According to ωB97M-V/C-PCM//B3LYP-D4, the aqueous cleavage of the Si-N bond of SiF3-NHSi(OH)3 (a cluster model of silicon nitride) by F⁻ (3 further explicit waters, etchant at 1 mol/L, associative path) (remark: this method missed its lab check) has a Gibbs free energy change for forming the third intermediate (adduct) from the isolated reactants at 25 °C of -65.6 kJ/mol, a G_rel of the 4th TS (Si–N bond-breaking step, 25 °C, separated reactants as reference) of -52.3 kJ/mol and a ΔG(separated reactants → product complex) at 25 °C of -68.1 kJ/mol.
At the r2SCAN meta-GGA level, fluorine at the oxygen position paired with tantalum at the hafnium position (F(O)–Ta(Hf)) in ordered Hf0.5Zr0.5O2 (space group Pc, monoclinic) (polar orthorhombic phase, Hf and Zr in alternate (001) planes, charge -2, on the O site with 2 Hf at 2.13 to 2.25 Å and 2 Zr at 2.13 to 2.26 Å, atom: F with 2 Zr at 2.15 to 2.35 Å, 1 Hf at 2.18 Å and 6 O at 2.46 to 2.78 Å, part of the defect) shows a QTAIM atomic charge of F in the ground state of -0.81 e.
At the PBEsol with a finer k-mesh on r²SCAN+rVV10 geometries level, a wurtzite-phase Al0.75Y0.25N (0001) layer between two grounded Hf-terminated HfN (111) contacts (8 cation planes thick, ordered alloy with zigzag chains of the rarer cation, rock-salt HfN strained to fit the film, abrupt single-domain model) (remark: the same calculation in HSE06 missed its lab check) shows an n-type SBH (polarization away from the interface) of 0.36 eV, an EC − EF at the interface that the polarisation points towards of 0.84 eV, a depth of the valence-band maximum below the electrode Fermi level (P away from the interface) of 2.37 eV and a p-type Schottky barrier with polarisation pointing towards the interface of 1.89 eV.
According to HSE06 on r²SCAN geometries, a Ga atom (bonded to 4 O; 2.65 Å from the defect) at interstitial H (charge -1; as a hydroxyl; nearest metals Zn at 2.4 Å, Ga at 2.4 Å, Zn at 2.5 Å, Zn at 2.6 Å and Ga at 2.6 Å) in amorphous In-Ga-Zn-O (In:Ga:Zn = 1:3:6) (remark: such values missed their lab check; a learned potential made the glass; metals trap two of the electrons, and in HSE06 such forms are almost never as stable as charge +1; includes a lasting rearrangement of the glass) has a ⁷¹Ga C_Q of 17.5 MHz.
At the r²SCAN with half a core hole level, an O atom (neighbours Zn at 1.93 Å (which has 4 O), Zn at 1.97 Å (4 O), Zn at 1.97 Å (4 O), In at 2.20 Å (5 O); 2.74 Å from the defect) at an O vacancy (charge 0; the missing O was bonded to 2 In and 2 Zn; nearest metals Zn at 1.7 Å, In at 2.1 Å, In at 2.1 Å, Zn at 2.7 Å and Zn at 3.3 Å) in amorphous InZnO_x (In/Zn = 1/2) (1 eV broadening, energy scale calibrated to ZnO's measured peak) (remark: such values missed their lab check; a learned potential made the glass; it may ionize in a larger cell) shows an E_onset (O K-edge, σ = 0.25 Mb) of 531.19 eV, an O K-edge absorption centroid position in the 528–548 eV window of 538.77 eV, an E_peak (O K-edge XAS, peak 1 of 3) of 537.3 eV, a hν at the 2nd of 3 O K-edge absorption maxima of 543.7 eV and an energy of the 3rd of 3 peaks in the O K-edge XAS spectrum of 546.5 eV.
At the r²SCAN ΔSCF on r²SCAN+rVV10 geometries level, a surface Al atom (bonded to 5 O, and to S of the adsorbate; 0.2 Å below the adsorbate-free surface's top heavy atom) beside intact adsorbed EtSH on bare (1-102) surface of α-Al2O3 (coverage 0.82 per nm²) (remark: its lab check passed, but had no case like this; its calibration, in a metal, may not carry over; at best metastable, as a reacted form is lower) shows a binding energy Eb of the aluminum 2p3/2 level with respect to the vacuum level of the surface without adsorbates (calibrated to one measured line) of 79.15 eV.
According to RPBE on r²SCAN geometries, interstitial Pt in V2N (space group P-31m) (remark: not checked against measurements) has an E_sol(Pt) vs. bulk Pt of 4.51 eV.
At the HSE06 ΔSCF on r²SCAN geometries level, an In atom (with a share of the trapped electrons; neighbours O at 2.11, 2.14, 2.20 and 2.38 Å; nearest metal Ga at 2.75 Å; 5.27 Å from the defect) at interstitial H (charge -1; as a hydroxyl; nearest metals Zn at 2.4 Å, Zn at 2.4 Å, Zn at 2.4 Å, Ga at 2.6 Å and In at 2.7 Å) in amorphous In-Ga-Zn-O (In:Ga:Zn = 5:1:6) (remark: not checked against measurements; a learned potential made the glass; it may ionize in a larger cell; metals trap two of the electrons, and in HSE06 such forms are almost never as stable as charge +1; includes a lasting rearrangement of the glass; without the cell's charged background, about 0.2 eV higher per unit of positive charge) shows an indium 3d core-level binding energy minus its mean value in the film without defects of -0.63 eV.